{"compound": "InAl4AsSb4", "space_group": "#160", "system": "-0.75% [11-20] uniaxial strain", "method": "DFT (PBEsol)", "computed energy band gap [eV]": 0.00}